Simulation summary

Q: What does HSE06 on r2SCAN geometries give for a Ga atom (bonded to 5 O; to 4 O without the defect; 3.99 Å from the defect) at interstitial H (charge -1; as H on metal; nearest metals Ga at 1.5 Å, Ga at 2.2 Å, Ga at 2.7 Å, Ga at 2.8 Å and Ga at 2.9 Å) in amorphous Ga2O3 (remark: such values missed their lab check; a learned potential made the glass; usually not the lowest form at this charge)?
A: The gallium-71 quadrupolar coupling C_Q is -12.5 MHz.

Task: estimate the DFT (r2SCAN) result for a Ga atom (bonded to 4 O; 2.62 Å from the defect) at interstitial H (charge -1; as a hydroxyl; nearest metals Ga at 2.4 Å, Ga at 2.5 Å, Ga at 2.6 Å, Ga at 2.8 Å and Zn at 3.0 Å) in amorphous Ga-Zn oxide (Ga:Zn = 2:1) (remark: such values missed their lab check; a learned potential made the glass; metals trap two of the electrons; includes a lasting rearrangement of the glass).
Answer: gallium-71 quadrupolar coupling C_Q -15.6 MHz and quadrupole asymmetry parameter η 0.52

Task: estimate the LAK on r2SCAN geometries result for a Ga atom (bonded to 5 O; to 4 O without the defect; 2.45 Å from the defect) at interstitial H (charge -1; as a hydroxyl; nearest metals Ga at 2.4 Å, Ga at 2.5 Å, Ga at 2.5 Å, Ga at 2.7 Å and Ga at 2.9 Å) in amorphous Ga-Zn oxide (Ga:Zn = 5:1) (remark: such values missed their lab check; a learned potential made the glass; metals trap two of the electrons; includes a lasting rearrangement of the glass).
Answer: gallium-71 quadrupolar coupling C_Q 13.5 MHz